{"formula": "bare Ru(0001)", "case": "C atom (bonded to 2 O and C) of intact adsorbed EtCOOH, coverage 0.99 per nm²", "xc": "r2SCAN+rVV10", "shortest C–O bond [Å]": 1.24, "longest C-O bond distance [Å]": 1.31, "bond length d(C-C) [Å]": 1.49, "height above the topmost non-hydrogen atom of the adsorbate-free surface [Å]": 3.1}
{"formula": "H-terminated Si(100)-(2×1) (one H per dimer atom)", "case": "C atom (in C2H4O2; bonded to 2 O and C, and to Si of the surface) of reacted acetic acid (inserted into a surface Si-Si bond), coverage 0.85 per nm²", "xc": "r2SCAN+rVV10", "remark": "other products may be lower", "shortest C–O bond [Å]": 1.41, "longest C-O bond distance [Å]": 1.42, "bond length d(C-C) [Å]": 1.52, "C–Si bond length to the surface [Å]": 1.96, "height above the topmost non-hydrogen atom of the adsorbate-free surface [Å]": 1.6}